Calculated properties

Within r2SCAN meta-GGA, MgSn₅Te₆ (C2/m, no. 12) is found to have a lattice parameter a of 7.746 Å, a unit-cell parameter b of 13.37 Å and a length of lattice vector c of 7.745 Å.
zinc blende HgTe was studied in r2SCAN meta-GGA, where its lattice parameter a equals 6.575 Å. When it is measured, a = 6.429 Å (sphalerite, 298 K).